First-principles data

yttrium titanium aluminum nitride Y2TiAlN (P4/mmm) / r2SCAN / magnetic moment per atom 0.4 μB per atom
La-Ir-Pt-Ga compound La3IrPt2Ga3 (P-62m) / r2SCAN / 5d-projected electron count per La site in the occupied bands 2.1 / occupied La 5d band centre relative to EF -2.78 eV / 4f-projected electron count per La site in the occupied bands 0.2 / occupied La 4f band centre relative to EF -2.11 eV / 5d-projected electron count per Ir site in the occupied bands 8.0 / occupied Ir 5d band centre relative to EF -2.57 eV
bismuth aluminum bromide Bi5Al3Br12 (R-3c) / r2SCAN shifted to the HSE06 gap+SOC / refractive index in the long-wavelength limit 2.34 / ε∞ 5.48 / refractive index at 589 nm 2.42 / birefringence in the long-wavelength limit 0.193 / birefringence value (Δn) at λ = 589 nm 0.574 / direct optical absorption onset E_onset at 1 μm⁻¹ 1.84 eV
ordered Ti2Ga0.5Al0.5 (P4/mmm) / r2SCAN / shortest Ti–Ga bond length 2.74 Å / shortest Ti–Ti distance 2.78 Å / shortest Ti–Al bond length 2.79 Å
C20H36I2N4NiO2 (P-1) / r2SCAN+rVV10 / C24 1.2 GPa / C25 0.8 GPa / C26 1.4 GPa / C34 -5.6 GPa / C35 -1.0 GPa / C36 0.2 GPa
CaAgPO4 (Cmcm) / r2SCAN / shear modulus 42.4 GPa / Young's modulus 112 GPa / Poisson ratio 0.32 / calculated density 4.49 g/cm³ / inverse volume compressibility 103 GPa / Ranganathan–Ostoja-Starzewski anisotropy index 0.32
V-Ru-In compound V4Ru5In (P4/mmm) / r2SCAN / Curie point Tc 214 K / mean-field transition temperature TMF 266 K / Weiss temperature θW 263 K / magnon energy bandwidth 421 meV
cesium titanium tungsten oxide CsTiW2O8 (C2/m) / r2SCAN+U / a-axis electron effective mass 0.87 mₑ / me* along b 1.9 mₑ / electron effective mass me* along the c direction 8.8 mₑ
La-In-Bi compound La6InBi (P4/mmm) / r2SCAN / magnetic moment per atom 0.2 μB per atom
Zr(SO4)2·4H2O (Fddd) / r2SCAN+rVV10 / formation energy from the elements -1.6 eV atom⁻¹ [experimental value: formation enthalpy = -825.6 kcal/mol for Zr(SO4)2(H2O)4, or -1.557 eV/atom (single crystal, 298.15 K)]
CoPtAl2 (P4/mmm) / r2SCAN / Co-site μ_spin magnitude (incl. SOC) 1.02 Bohr magnetons / total spin magnetic moment with spin-orbit coupling 0.89 μB per formula unit
Ni-V-Ga compound Ni2VGa (P4/mmm) / r2SCAN / shortest Ni–Ga bond length 2.49 Å / shortest Ni–V bond length 2.56 Å
Rh-Pt-Ga compound Rh3PtGa (C2/c) / r2SCAN / unscreened plasma frequency 2.91 eV / RMS Fermi velocity 2.09 ×10⁵ m/s / resistivity–mean free path product (ρλ) 14.1 ×10⁻¹⁶ Ω m² / smallest principal plasma frequency 2.63 eV / plasma frequency along the direction where it is highest 3.26 eV / best-axis ρλ 11.3 ×10⁻¹⁶ Ω m²
potassium zinc nickel fluoride K2ZnNiF6 (Fm-3m) / r2SCAN+U / formation energy from the elements -2.8 eV atom⁻¹
calcium lanthanum iron oxide CaLa2FeO6 (C2/m) / r2SCAN+U / magnitude of CQ(La) 74.6 MHz / frequency of the uppermost La NQR line 14.6 MHz / principal EFG component Vzz at the Fe site 1.79 ×10²¹ V/m² / Fe-site field-gradient asymmetry parameter 0.68
Zn-Ga-Al compound ZnGaAl4 (P21/m) / r2SCAN / C46 -3.9 GPa
Ta-Cr-Pt compound TaCrPt6 (P4/mmm) / r2SCAN / formation energy from the elements -0.6 eV atom⁻¹
Pd-Ag-Sn compound Pd6Ag5Sn (P2/m) / r2SCAN / mean Bader effective charge QB of Pd -0.22 e / mean Bader effective charge QB of Ag 0.09 e / mean Bader effective charge QB of Sn 0.83 e
C19H13Br2N3O2 (C2/c) / r2SCAN+rVV10 / effective mass of holes in a direction inclined at 2° to [10−1] 2.3 mₑ / effective mass of holes in a direction inclined at 7° to [101] 15 mₑ
La2Zn2InGa (P3m1) / r2SCAN / 5d-projected electron count per La site in the occupied bands 2.3 / occupied La 5d band centre relative to EF -2.17 eV / 4f-projected electron count per La site in the occupied bands 0.2 / occupied La 4f band centre relative to EF -1.42 eV / 3d-projected electron count per Zn site in the occupied bands 9.9 / occupied Zn 3d band centre relative to EF -7.40 eV
Fe-Co-Rh-Pt compound FeCoRhPt (I-4m2) / r2SCAN / saturation magnetisation μ_0M_s 1.44 T / DOS spin polarization at EF -45 %
Cu2Mn3Cr(PO4)6 (P1) / r2SCAN+U / formation energy from the elements -2.1 eV atom⁻¹
MgNiGe2O6 (C2/c) / r2SCAN+U / principal EFG component Vzz at the Mg site -1.43 ×10²¹ V/m² / Mg-site field-gradient asymmetry parameter 0.31 / magnitude of CQ(Mg) 6.86 MHz / frequency of the uppermost Mg NQR line 2.02 MHz / principal EFG component Vzz at the Ni site -0.75 ×10²¹ V/m² / Ni-site field-gradient asymmetry parameter 0.20
Rb2CoRh2S4 (Fmmm) / r2SCAN / cell volume per atom 23 Å3/atom
Na2Hg(HF2)F4 (Pnnm) / HSE06 / calculated direct gap Eg^dir 3.31 eV / calculated band gap including spin-orbit coupling 2.24 eV
ZrSnSe3 (Pnma) / r2SCAN+rVV10 shifted to the HSE06 gap / refractive index in the long-wavelength limit 3.17 / ε∞ 10.1 / refractive index at 589 nm 3.96 / birefringence in the long-wavelength limit 0.145 / birefringence value (Δn) at λ = 589 nm 0.614 / direct optical absorption onset E_onset at 1 μm⁻¹ 1.40 eV
scandium tin oxide Sc2SnO2 (I4/mmm) / r2SCAN / mean imaginary dielectric constant ε₂ due to interband transitions at wavelengths of 800 to 2500 nm 1.0
ZrTa6C3S6 (C2/m) / r2SCAN / interband part of Im ε(ω) at a photon energy of 0.5 eV 61 / interband part of Im ε(ω) at a photon energy of 0.75 eV 38 / interband part of Im ε(ω) at a photon energy of 1 eV 29 / interband part of Im ε(ω) at a photon energy of 1.25 eV 19 / interband part of Im ε(ω) at a photon energy of 1.5 eV 11 / interband part of Im ε(ω) at a photon energy of 2 eV 8.4
Cu2Zn8Ga (C2/m) / r2SCAN / mean Bader effective charge QB of Cu -0.25 e / mean Bader effective charge QB of Zn 0.08 e / mean Bader effective charge QB of Ga -0.16 e
thorium uranium nitride Th2U2N7 (Fd-3m) / r2SCAN / R(450 nm) 38 % / R(550 nm) 31 % / R(633 nm) 27 % / R(650 nm) 26 %
hafnium vanadium telluride HfVTe4 (P2/m) / r2SCAN+rVV10 / total DOS at the Fermi energy calculated with SOC 0.36 per eV per atom
C13H14N2O5S (P-1) / r2SCAN+rVV10 / principal EFG component Vzz at the S site 19.7 ×10²¹ V/m² / S-site field-gradient asymmetry parameter 0.86 / magnitude of CQ(S) 33.0 MHz / frequency of the uppermost S NQR line 18.4 MHz